Computed values

## clean NiSi(010) slab (Miller indices referred to the Pnma cell with b shortest), surface Ni atom (bonded to 4 Si, and to N of the adsorbate; 0.4 Å above the adsorbate-free surface's top heavy atom) beside intact adsorbed Ta(NMe2)5, adsorbed at a surface density of 0.44 × 10¹⁴ per cm²
r2SCAN+rVV10 results
remark: the thin slab distorts; the surface is metastable, as it has a lower form; at best metastable, as a reacted form is lower
shortest Ni-Si bond distance: 2.28 Å
max. Ni-Si bond distance: 2.35 Å
nickel–nitrogen bond distance to the adsorbate: 2.14 Å